DFT results

## K<sub>2</sub>Au<sub>3</sub>Sb<sub>2</sub> (space group P3m1)
r²SCAN+rVV10 results
volume: 33.2 A^3/atom

## Nb3Sb (space group Pm-3n)
r²SCAN results
density ρ: 9.03 g/cc
formation energy with respect to competing phases: -157 meV/atom
cohesion energy: 5.82 eV/atom
DOS at E<sub>F</sub>: 0.33 per eV per atom
measured: density 8.83 g/cm³ (β-W)

## hexagonal Na3Sb (space group P63/mmc)
GGA-PBE results
total magnetic moment per atom: 0.00 μB/atom

## cubic RbClO4 (space group F-43m)
rev-vdW-DF2 results
E<sub>form</sub>: -0.68 eV/atom
measured: RbClO4 (Pnma): formation enthalpy -100.87 kcal/mol (298 K)

## Rb<sub>2</sub>LiAlF<sub>6</sub> (space group P-3m1)
r²SCAN results
E<sub>form</sub>: -3.44 eV/atom

## LiYbBi (space group P63mc)
r²SCAN+rVV10 results
density ρ: 8.76 g/cc
formation energy with respect to competing phases: 9 meV/atom
cohesion energy: 3.02 eV/atom
DOS at E<sub>F</sub>: 0.22 per eV per atom

## Mn<sub>4</sub>Co<sub>5</sub>Sn (space group R-3m)
GGA-PBE results
density ρ: 8.52 g/cc
formation energy with respect to competing phases: 17 meV/atom
cohesion energy: 4.41 eV/atom
DOS at E<sub>F</sub>: 0.65 per eV per atom

## TlIr2Te2Cl3 (space group Cmcm)
r²SCAN+rVV10 results
E<sub>form</sub>: -0.63 eV/atom